Task: estimate the DFT-r2SCAN result for orthorhombic Ca3Mg4Au4 (No. 71).
Answer: C11 75.3 GPa, C12 52.7 GPa, C13 44.7 GPa, C22 82.3 GPa, C23 34.0 GPa and C33 91.2 GPa

Task: estimate the DFT-r2SCAN result for MgCdS2 (Cm).
Answer: C46 6.9 GPa

Q: What does DFT-r2SCAN give for hexagonal Ti4GaCN2 (No. 194)?
A: The C11 is 417 GPa, the C12 is 95.4 GPa, the C13 is 118 GPa, the C33 is 378 GPa and the C44 is 151 GPa.

Task: estimate the r2SCAN+rVV10 result for monoclinic SnGe2As3 (No. 12).
Answer: C46 14.2 GPa